In-Ga-Zn oxide (amorphous, 10:1:1 metal atomic ratio), O atom (neighbours In at 2.13 Å (which has 4 O), In at 2.21 Å (5 O), In at 2.38 Å (6 O), In at 2.40 Å (5 O); 2.5 Å from the defect) at an O vacancy (charge +2; the missing O was bonded to 4 In; nearest metals In at 2.3 Å, In at 2.5 Å, In at 2.5 Å, In at 3.1 Å and In at 3.6 Å) | r2SCAN (remark: such values missed their lab check; a learned potential made the glass; the sign means little, as η is near 1) | ¹⁷O NMR quadrupolar coupling parameter C_Q -1.45 MHz | EFG asymmetry parameter η 0.91